reaction Al(hfac)(CH3)2* → Al(CH3)2* + hfac* on Ru(0001), hfac: hexafluoroacetylacetonate; harmonic transition-state theory on rev-vdW-DF2 (remark: this method missed its lab check on barriers; only an estimate, as no saddle converged; further bonds break past the saddle); base-10 logarithm of the forward reaction rate constant in s⁻¹ at 200 °C 5.5; base-10 logarithm of the forward reaction rate constant in s⁻¹ at 300 °C 7.1; base-10 logarithm of the forward reaction rate constant in s⁻¹ at 400 °C 8.2; log10 of the backward rate constant in site⁻¹ s⁻¹ at 300 °C and unit coverages 11.3; log10 γ at 300 °C, γ = reaction probability per gas-surface collision 0.0